First-principles data

Within PBEsol, a Cs2Rb(010) slab [Fmmm] (thickness t = 15.1 Å) is found to have a work function of 2.10 eV.